{"compound": "Ag2GeSbS4", "space_group": "Pmn21", "system": "(010) surface, 12.0 Å film", "method": "HSE06", "remark": "doubtful: it includes the strain energy of another functional's geometry", "surface energy per unit area [J/m²]": 0.11}
{"compound": "LaCu2InO4 (11-20) surface", "space_group": "P-3m1", "system": "7.2 Å thick film", "method": "HSE06", "E_vac − E_CBM [eV]": 2.89}
{"compound": "Ta4VMo", "space_group": "P4/mmm", "method": "mBEEF", "remark": "doubtful: it includes the strain energy of another functional's geometry", "ΔHf [eV/atom]": -0.06}
{"compound": "Cr3Au5", "space_group": "Cmmm", "system": "substitutional Ti on the Cr site (TiCr) (next to 8 Au and 4 Cr), 1/12 substitution", "method": "r2SCAN", "remark": "not the ground state; doubtful", "electronic density of states near the Fermi level (within about 0.4 eV) [states/eV per atom]": 0.548, "spin polarization near the Fermi level [%]": 27.77, "net spin magnetization integrated over the cell [μB]": 46.13, "maximum local spin moment [μB]": 3.973}
{"compound": "RuAsTe (001) surface", "space_group": "P2_1/c", "system": "5.9 Å thick film", "method": "r2SCAN", "surface energy per unit area [J/m²]": 1.02}
{"compound": "Nb12Al13Co", "space_group": "Cm", "system": "close pair", "method": "PBEsol", "electronic density of states near the Fermi level (within about 0.4 eV) [states/eV per atom]": 0.598}
{"compound": "PbSnSSe", "space_group": "R-3m", "system": "(10-10) surface, 4.8 Å film", "method": "HSE06", "remark": "doubtful: a label or description may not fit the structure that was computed", "computed smallest valence-to-conduction band gap at the same k-point [eV]": 1.178}
{"compound": "InGa3Al4As8", "space_group": "C2", "system": "neutral Ga-on-Al antisite defect (GaAl) (site 3 of 3), supercell of 32 atoms", "method": "r2SCAN", "average outward displacement of the defect's nearest neighbors [Å]": 0.004, "largest atomic shift in the host crystal [Å]": 0.004}
{"compound": "Sr2MgPd3Ge4", "space_group": "C222", "system": "substitutional Ba on the Sr site (BaSr), 1/6 substitution", "method": "HISS", "electronic density of states near the Fermi level (within about 0.4 eV) [states/eV per atom]": 0.373}
{"compound": "WReS2Se2", "space_group": "Cm", "system": "free-standing 2D crystal, N = 2 layers", "method": "LDA", "remark": "doubtful", "work function φ [eV]": 4.30}
{"compound": "rutile stannic oxide (101) surface", "space_group": "P4_2/mnm", "system": "10.7 Å thick film", "method": "SCAN", "remark": "doubtful: it includes the strain energy of another functional's geometry", "surface energy per unit area [J/m²]": 1.82}
{"compound": "AgZnGaS3 (010) surface", "space_group": "Cm", "system": "5.7 Å thick film", "method": "PBEsol", "computed band gap [eV]": 1.67}
{"compound": "Y5Ag (110) surface", "space_group": "P4/mmm", "system": "10.0 Å thick film", "method": "SevenNet-0 (machine-learned potential)", "surface energy per unit area [J/m²]": 0.65}
{"compound": "Ca5P8", "space_group": "C2/m", "system": "La substituting for Ca (site 1 of 3), 1 in 10", "method": "HSE06", "remark": "doubtful: it includes the strain energy of another functional's geometry", "substitution energy [eV]": 0.14}
{"compound": "Sc2ZrAl6", "space_group": "P6/mmm", "system": "substitutional Ti on the Zr site (TiZr), 1/6 substitution", "method": "optPBE-vdW", "substitution energy [eV]": 0.55}
{"compound": "TaNbMo2 (010) surface", "space_group": "Cmm2", "system": "6.9 Å thick film", "method": "HSE12", "computed band gap [eV]": 0.00}
{"compound": "NiGeP3", "space_group": "Cc", "system": "(010) surface, 10.6 Å film", "method": "r2SCAN+rVV10", "surface energy per unit area [J/m²]": 1.00}
{"compound": "ZrNbRuC (11-20) surface", "space_group": "P-6m2", "system": "6.2 Å thick film", "method": "HSE06", "electronic density of states near the Fermi level (within about 0.2 eV) [states/eV per atom]": 0.408}
{"compound": "Mg2Y6C", "space_group": "C2/m", "system": "(001) surface, 22.7 Å film", "method": "PET-OMat-S (machine-learned potential)", "surface energy per unit area [J/m²]": 0.73}
{"compound": "Li4Ti4Pt4Al3Ga", "space_group": "I4mm", "method": "r2SCAN", "D_calc [g cm⁻³]": 7.927, "avg. NN distance rNN [Å]": 2.635, "lattice parameter along the a axis [Å]": 6.482, "lattice parameter c [Å]": 11.47, "Ga–neighbour distance averaged over the 10 closest atoms [Å]": 2.743, "Al–neighbour distance averaged over the 10 closest atoms [Å]": 2.735}
{"compound": "Ca3Mg2Ag", "space_group": "P4/mmm", "system": "substitutional In on the Mg site (InMg), 1/8 substitution", "method": "HSE06", "substitution energy [eV]": -0.92}
{"compound": "Rh5Ni (110) surface", "space_group": "P4/mmm", "system": "7.5 Å thick film", "method": "r2SCAN", "avg. NN distance rNN [Å]": 2.562, "distance between the top and bottom atomic planes of the slab [Å]": 5.590, "minimum nearest-neighbour distance [Å]": 2.473}
{"compound": "Ca3MgO4", "space_group": "Pmmm", "method": "HISS", "computed width of the largest electronic gap close to EF [eV]": 6.520, "computed electronic gap between occupied and empty levels [eV]": 6.520}
{"compound": "antiperovskite Ca3SnO", "space_group": "Pm-3m", "system": "C substituting for O, 1 in 8", "method": "PBEsol", "remark": "doubtful: the moment doesn't fit the electron count, so bands are partly filled on this k-mesh", "net spin magnetization integrated over the cell [μB]": 1.243, "maximum local spin moment [μB]": 0.161}
{"compound": "V3AgS6", "space_group": "R-3", "system": "(11-20) surface, 10.9 Å film", "method": "vdW-DF-cx", "work function φ [eV]": 5.62}
{"compound": "TiNi2ZnAl4", "space_group": "I4/mmm", "system": "V substituting for Ti, 1 in 4", "method": "HSE06", "remark": "doubtful: it includes the strain energy of another functional's geometry", "substitution energy [eV]": 0.39}
{"compound": "Ba2LaNbO6", "space_group": "C2/m", "system": "substitutional Ag on the Nb site (AgNb), 1/4 substitution", "method": "HSE06", "remark": "doubtful: it includes the strain energy of another functional's geometry", "substitution energy [eV]": 12.73}
{"compound": "Ta4Nb2C5 (110) surface", "space_group": "C2/m", "system": "9.0 Å thick film", "method": "PBEsol", "work function φ [eV]": 3.67}
{"compound": "Ag4SnSb", "space_group": "P4/mmm", "method": "r2SCAN+D3(BJ)", "average volume per atom [Å3/atom]": 19.9}
{"compound": "Ca3PClIBr", "space_group": "Pmmm", "method": "PBEsol+D3(BJ)", "ΔHf [eV/atom]": -2.01}
{"compound": "HfPdNiAl (11-20) surface", "space_group": "P-6m2", "system": "4.1 Å thick film", "method": "PBEsol", "electronic density of states near the Fermi level (within about 0.2 eV) [states/eV per atom]": 0.769}
{"compound": "MgCoF5", "space_group": "C2/c", "system": "neutral vacancy on the Co sublattice (VCo), supercell size: 28 atoms, reference: pure elements", "method": "PBEsol", "remark": "not the ground state", "E_f [eV]": 7.74}